{"formula": "rhombohedral Sb2Se3", "sg": "R-3m", "xc": "PBE+D3(BJ)", "calculated highest occupied to lowest unoccupied eigenvalue gap [eV]": 0.033}
{"formula": "ZrNi", "case": "(001) slab, thickness of about 8 Å, with substitution of the outermost Ni by Si", "xc": "DFT-PBE", "average nearest-neighbor distance [Å]": 2.589, "height difference Δz between the highest and lowest atoms [Å]": 6.259, "nearest-neighbour separation between a substitutional atom and the host film [Å]": 2.531}